Within HSE06, TiWPtAl3 in Amm2 (-1% uniaxial strain along [010]) is found to have a calculated E_gap of 0.0 eV.
Sn4S5Te3 in P3m1 was studied in HSE06+D3(BJ), where its calculated E_gap equals 0.0 eV.
Experimentally, Al0.25Ga0.75N (alloy, amorphous) has an optical gap of 4.1 eV (film, from transmission cutoff near 300 nm, UV-visible transmission). Ga3AlN4 in R3m was studied in PBE0, where its calculated E_gap equals 4.2 eV.
Within DD-r2SCANH, CsTe in Pbam is found to have a calculated E_gap of 2.4 eV.
NbGa in P21/m was studied in r2SCAN+SOC, where its calculated E_gap equals 0.0 eV.
Within r2SCAN+rVV10, Mg6GaAl in Amm2 is found to have a calculated E_gap of 0.0 eV.
Within HSE06, Al2WO6 in P-31m is found to have a calculated E_gap of 3.8 eV.
When unstrained ZnSe (wurtzite, P63mc) is measured, the band gap is 2.8 eV. Within HSE06, wurtzite zinc selenide in P63mc (-3% biaxial strain in the (10-10) plane) is found to have a calculated E_gap of 2.5 eV.
BaRhCoSb2 in I-4m2 was studied in TASK, where its calculated E_gap equals 0.0 eV.
InBiS2 in C2/m was studied in HSE06, where its calculated E_gap equals 0.0 eV.
Within HSE06, MgCd2PbSSe3 in Pm is found to have a calculated E_gap of 1.2 eV.
NbMoCN in R3m (at 10 GPa) was studied in LDA, where its calculated E_gap equals 0.0 eV.
In experiments on unstrained HfS2 (P-3m1), the band gap is 1.9 eV. Within HSE06+D3(BJ), 1T-HfS2 in P-3m1 (+3% uniaxial strain along [1-100]) is found to have a calculated E_gap of 1.8 eV.
NaSbSSe in R3m (on the lattice of NaIrSSe) was studied in MS2, where its calculated E_gap equals 0.7 eV.
Sn2SSeTe2 in C2 was studied in HSE06, where its calculated E_gap equals 1.1 eV.
CsClF6 in R-3m was studied in HISS, where its calculated E_gap equals 5.2 eV.
Within B3LYP, Mg2Be2SSe3 in P3m1 is found to have a calculated E_gap of 4.5 eV.
Within PBEsol, B5PAsSb3 in R3m (+0.75% biaxial strain in the (10-10) plane) is found to have a calculated E_gap of 0.3 eV.
Within HSE06, Ca2HfTaSb4 in P2/m is found to have a calculated E_gap of 0.0 eV.
Experimentally, Fe (Im-3m) has a band gap of 0 eV (a metal, no gap). hcp Fe in P63/mmc was studied in LDA (VWN), where its calculated E_gap equals 0.0 eV.
Zn2SSe in Pmm2 was studied in HSE06, where its calculated E_gap equals 2.8 eV.
Within HLE16, SrYAgSeTe2 in Cmcm is found to have a calculated E_gap of 1.6 eV.
Experimentally, MoAs2 (C2/m) has a band gap of 0 eV (a metal, no gap). molybdenum diarsenide in C2/m was studied in MGGAC, where its calculated E_gap equals 0.0 eV.
Within r2SCAN, Cd4Zn2Se2Te3S in P1 is found to have a calculated E_gap of 1.2 eV.